Task: estimate the PBEsol ΔSCF on r²SCAN+rVV10 geometries result for a Cl atom (bonded to Al, and to Hf of the surface) of intact adsorbed AlMeCl2 on amorphous HfO2 with 6.7 OH per nm² (coverage 0.84 per nm²) (remark: its lab check passed, but had no case like this; one small patch, and a learned potential made the glass; partly dissociated, with a bond stretched by over 18%).
Answer: binding energy E_b of the chlorine 2p3/2 level with respect to the vacuum level of the surface without adsorbates (calibrated to one measured line) 202.54 eV

Task: estimate the r²SCAN ΔSCF on r²SCAN+rVV10 geometries result for a Cl atom (bonded to Al of the surface) of intact adsorbed SnCl4 on clean α-Al2O3(0001) slab (coverage 0.73 × 10¹⁴ cm⁻²) (remark: its lab check passed, but had no case like this; partly dissociated, with a bond stretched by over 18%; at best metastable, as a reacted form is lower).
Answer: binding energy E_b of the chlorine 2p3/2 level with respect to the vacuum level of the surface without adsorbates (calibrated to one measured line) 203.81 eV

Task: estimate the r²SCAN ΔSCF on r²SCAN+rVV10 geometries result for a Cl atom (in Cl5Si2; bonded to Si; one of 5 alike) of the adsorbed product of the step O-H* + Si2Cl6 → O-Si(SiCl3)Cl2* + HCl (SiCl3 = trichlorosilyl) on O-terminated TiN(111) (1 ML of O on the sites of the next N layer, with H on one third of the O atoms) (coverage 1.08 × 10¹⁴ cm⁻²) (remark: its lab check passed, but had no case like this; an idealized termination; the product may have lower forms; the hole is probably overscreened in this small cell; a charge-transfer final state, so the main line may lie higher).
Answer: Cl 2p3/2 core-level binding energy relative to E_F (calibrated against one experimental peak) 200.63 eV

Q: What does r²SCAN ΔSCF on r²SCAN+rVV10 geometries give for a Cl atom (bonded to Zr, and to 2 Co of the surface; one of 2 alike) of intact adsorbed ZrCl4 on clean Co(0001) surface (coverage 1.19 × 10¹⁴ cm⁻²) (remark: its lab check passed, but had no case like this)?
A: The Cl 2p3/2 core-level binding energy relative to E_F (calibrated against one experimental peak) is 198.96 eV.

Task: estimate the PBEsol ΔSCF on r²SCAN+rVV10 geometries result for a Cl atom (in C3H7Cl2Si; bonded to Si, and to Cu of the surface) of reacted Si(nPr)Cl3 (split into C3H7Cl2Si (on Cu and O) and Cl (on Cu)) on clean (111) surface of Cu2O (coverage 0.81 × 10¹⁴ cm⁻²) (remark: its lab check passed, but had no case like this; another termination may be more stable; the surface is metastable, as it has a lower form; includes a rearrangement of the slab; other products may be lower).
Answer: binding energy E_b of the chlorine 2p3/2 level with respect to the vacuum level of the surface without adsorbates (calibrated to one measured line) 205.55 eV

Q: What does PBEsol ΔSCF on r²SCAN+rVV10 geometries give for a surface Cl atom (bonded to Si of the adsorbate; 3.6 Å above the adsorbate-free surface's top heavy atom) beside reacted Si2H6 (split into ClH3Si (with Cl from the slab, with no bond to the surface) and SiH3 (on Ge)) on Si0.5Ge0.5(100)-(2×1) slab whose dimer atoms each carry one Cl (coverage 0.82 × 10¹⁴ cm⁻²) (remark: its lab check passed, but had no case like this; one random arrangement of the alloy; other products may be lower)?
A: The binding energy E_b of the chlorine 2p3/2 level with respect to the vacuum level of the surface without adsorbates (calibrated to one measured line) is 205.18 eV.

Q: What does PBEsol ΔSCF on r²SCAN+rVV10 geometries give for a Cl atom (in Cl3V; bonded to V) of the adsorbed product of the step O-H* + VCl4 → O-VCl3* + HCl on α-cristobalite SiO2 (101) with silanol number α_OH = 4.9 nm⁻² (single silanols) (coverage 0.61 × 10¹⁴ cm⁻²) (remark: its lab check passed, but had no case like this; the product may have lower forms)?
A: The binding energy E_b of the chlorine 2p3/2 level with respect to the vacuum level of the surface without adsorbates (calibrated to one measured line) is 204.20 eV.

Task: estimate the PBEsol ΔSCF on r²SCAN+rVV10 geometries result for a Cl atom (in BCl2; bonded to B, and to Zn of the surface) of reacted BCl3 (split into BCl2 (on O and Zn) and Cl (on Zn)) on ZnO(10-10) (wurtzite, clean surface) (coverage 0.75 × 10¹⁴ cm⁻²) (remark: its lab check passed, but had no case like this; other products may be lower).
Answer: binding energy E_b of the chlorine 2p3/2 level with respect to the vacuum level of the surface without adsorbates (calibrated to one measured line) 205.89 eV

Task: estimate the r²SCAN ΔSCF on r²SCAN+rVV10 geometries result for a Cl atom (bonded to W) of intact adsorbed WCl5 on bare C54-TiSi2(001) (coverage 0.64 per nm²) (remark: its lab check passed, but had no case like this; the thin slab distorts; the surface is metastable, as it has a lower form; at best metastable, as a reacted form is lower; a charge-transfer final state, so the main line may lie higher).
Answer: Cl 2p3/2 core-level binding energy relative to E_F (calibrated against one experimental peak) 197.35 eV

Q: What does r²SCAN ΔSCF on r²SCAN+rVV10 geometries give for a Cl atom (bonded to 3 Rh of the surface) of the adsorbed product of the step MoOCl4 → MoOCl3* + Cl* on clean Rh(111) surface (coverage 1.01 × 10¹⁴ cm⁻²) (remark: its lab check passed, but had no case like this; the product may have lower forms)?
A: The Cl 2p3/2 core-level binding energy relative to E_F (calibrated against one experimental peak) is 198.50 eV.

Q: What does PBEsol ΔSCF on r²SCAN+rVV10 geometries give for a Cl atom (bonded to Nb; one of 2 alike) of intact adsorbed NbCl5 on Ru(0001)-(2×2) with 0.25 ML of O in hcp sites (coverage 0.99 × 10¹⁴ cm⁻²) (remark: its lab check passed, but had no case like this)?
A: The Cl 2p3/2 core-level binding energy relative to E_F (calibrated against one experimental peak) is 197.66 eV.

Q: What does RPBE ΔSCF on r²SCAN+rVV10 geometries give for a Cl atom (in Cl4Mo; bonded to Mo; Cl-Mo 2.25 Å) of the adsorbed product of the step MoCl5 → MoCl4* + Cl* on clean Au(111) surface (coverage 0.86 × 10¹⁴ cm⁻²) (remark: its lab check passed, but had no case like this; the real surface's full reconstruction is left out; the product may have lower forms)?
A: The Cl 2p3/2 core-level binding energy relative to E_F (calibrated against one experimental peak) is 197.77 eV.

Q: What does RPBE ΔSCF on r²SCAN+rVV10 geometries give for a Cl atom (bonded to Mo; Cl-Mo 2.29 Å) of intact adsorbed MoCl5 on O-covered Ir(111) (0.25 ML, fcc sites, 2×2) (coverage 0.98 × 10¹⁴ cm⁻²) (remark: its lab check passed, but had no case like this; may be in another magnetic state; at best metastable, as a reacted form is lower; a bond of the surface opens)?
A: The Cl 2p3/2 core-level binding energy relative to E_F (calibrated against one experimental peak) is 197.33 eV.

Task: estimate the HSE06 ΔSCF on r²SCAN+rVV10 geometries result for a Cl atom (bonded to B; accepting an H bond from N; one of 2 alike) of intact adsorbed BCl3 on AlN(10-10) with one NH2 adsorbed at each top-layer Al site and one H at each top-layer N site (coverage 1.08 × 10¹⁴ cm⁻²) (remark: its lab check passed, but had no case like this).
Answer: binding energy E_b of the chlorine 2p3/2 level with respect to the vacuum level of the surface without adsorbates (calibrated to one measured line) 203.37 eV

Task: estimate the r²SCAN ΔSCF on r²SCAN+rVV10 geometries result for a Cl atom (bonded to Al) of intact adsorbed AlCl3 on bare, unpassivated (-111) surface of the monoclinic polymorph of ZrO2 (coverage 0.75 × 10¹⁴ cm⁻²) (remark: its lab check passed, but had no case like this; at best metastable, as a reacted form is lower).
Answer: binding energy E_b of the chlorine 2p3/2 level with respect to the vacuum level of the surface without adsorbates (calibrated to one measured line) 204.01 eV

Q: What does HSE06 ΔSCF on r²SCAN+rVV10 geometries give for a Cl atom (bonded to 2 Ga of the surface) of reacted ZrCl4 (split into Cl3Zr (on Ga and O) and Cl (on Ga)) on bare β-Ga2O3(010) (coverage 0.73 per nm²) (remark: its lab check passed, but had no case like this; the surface is metastable, as it has a lower form; other products may be lower)?
A: The binding energy E_b of the chlorine 2p3/2 level with respect to the vacuum level of the surface without adsorbates (calibrated to one measured line) is 205.68 eV.

Task: estimate the HSE06 ΔSCF on r²SCAN+rVV10 geometries result for a Cl atom (in AlCl2; bonded to Al; one of 2 alike) of the adsorbed product of the step O-H* + AlCl3 → O-AlCl2* + HCl on Ge(100)-(2×1), with one OH and one H on each dimer, and every OH on the same side of the row (coverage 0.78 per nm²) (remark: its lab check passed, but had no case like this; the product may have lower forms).
Answer: binding energy E_b of the chlorine 2p3/2 level with respect to the vacuum level of the surface without adsorbates (calibrated to one measured line) 203.66 eV

Q: What does PBEsol ΔSCF on r²SCAN+rVV10 geometries give for a Cl atom (bonded to Si) of intact adsorbed Si2Cl6 on distorted cubic TaN(100) without adsorbates (coverage 0.65 × 10¹⁴ cm⁻²) (remark: its lab check passed, but had no case like this; the thin slab distorts; the surface is metastable, as it has a lower form; partly dissociated, with a bond stretched by over 18%; the slab is probably too thin, so it may be 0.4 eV off; a charge-transfer final state, so the main line may lie higher)?
A: The Cl 2p3/2 core-level binding energy relative to E_F (calibrated against one experimental peak) is 199.74 eV.

Q: What does r²SCAN ΔSCF on HSE06+D3(BJ) geometries give for an added Cl atom (bonded to 2 Hf at 2.47 to 2.64 Å with an angle of 92°; 0.9 Å into the amorphous HfO2 from the interface) at an O dangling bond (backed by two Hf) with Cl in place of the O (charge 0; 0.9 Å into the amorphous HfO2 from the interface) in a stack of monolayer WSe2 capped with amorphous HfO2 (remark: atoms' shifts narrowly missed their lab check; one small model of the interface)?
A: The Cl 2p3/2 BE with respect to the VBM of monolayer WSe2 (calibrated to one measured peak) is 198.19 eV.

Q: What does HSE06 ΔSCF on r²SCAN+rVV10 geometries give for a Cl atom (in Cl5Si2; bonded to Si; accepting an H bond from O) of the adsorbed product of the step O-H* + Si2Cl6 → O-Si(SiCl3)Cl2* + HCl (SiCl3 = trichlorosilyl) on bixbyite-phase In2O3(111) after hydroxylation, with 3.4 OH/nm² in bridging positions (coverage 0.56 × 10¹⁴ cm⁻²) (remark: its lab check passed, but had no case like this; the product may have lower forms)?
A: The binding energy E_b of the chlorine 2p3/2 level with respect to the vacuum level of the surface without adsorbates (calibrated to one measured line) is 202.59 eV.

Task: estimate the HSE06 ΔSCF on r²SCAN+rVV10 geometries result for a Cl atom (bonded to Si of the surface) of reacted ClF3 (split into Cl (on Si) and 3 × F (on Si)) on H-terminated Si(110) (one H per top-layer Si atom) (coverage 0.80 × 10¹⁴ cm⁻²) (remark: other products may be lower).
Answer: binding energy E_b of the chlorine 2p3/2 level with respect to the vacuum level of the surface without adsorbates (calibrated to one measured line) 203.67 eV

Q: What does PBEsol ΔSCF on r²SCAN+rVV10 geometries give for a Cl atom (bonded to 2 Cu of the surface) of the adsorbed product of the step MoO2Cl2 → MoO2Cl* + Cl* on clean Cu(110) surface (coverage 0.93 × 10¹⁴ cm⁻²) (remark: its lab check passed, but had no case like this; not fully relaxed in its magnetic state; the product may have lower forms)?
A: The Cl 2p3/2 core-level binding energy relative to E_F (calibrated against one experimental peak) is 198.12 eV.

Task: estimate the r²SCAN ΔSCF on r²SCAN+rVV10 geometries result for a Cl atom (bonded to In, and to Ni of the surface) of intact adsorbed InCl3 on bare NiSi(010), in the setting Pnma, whose b is the shortest axis (coverage 0.89 per nm²) (remark: its lab check passed, but had no case like this; the thin slab distorts; the surface is metastable, as it has a lower form; partly dissociated, with a bond stretched by over 18%; at best metastable, as a reacted form is lower).
Answer: Cl 2p3/2 core-level binding energy relative to E_F (calibrated against one experimental peak) 198.26 eV

Q: What does PBEsol ΔSCF on r²SCAN+rVV10 geometries give for a Cl atom (in BClH3N2; bonded to B; accepting an H bond from N) of the adsorbed product of the step N-BCl2* + N2H4 → N-BCl(NHNH2)* + HCl (earlier: BCl3 binds at N-H and loses Cl as HCl) on (0001) surface of β-Si3N4 with NH2 and NH coverages of 6.0 and 6.0 nm⁻² (coverage 0.67 × 10¹⁴ cm⁻²) (remark: its lab check passed, but had no case like this; the product may have lower forms)?
A: The binding energy E_b of the chlorine 2p3/2 level with respect to the vacuum level of the surface without adsorbates (calibrated to one measured line) is 203.87 eV.